Cu2NiIn in P4/nmm; DFT-r2SCAN; lattice parameter a 3.870 Å; c-axis lattice parameter 7.139 Å; volumetric mass density 9.335 g/cm³; average nearest-neighbor distance 2.610 Å; average nearest-neighbor distance around In (CN = 12) 2.668 Å
KAsSeO$_{6}$ in P312; DFT-HSE06; computed width of the largest electronic gap close to E$_{F}$ 4.761 eV; computed E$_{LUMO}$ − E$_{HOMO}$ 4.761 eV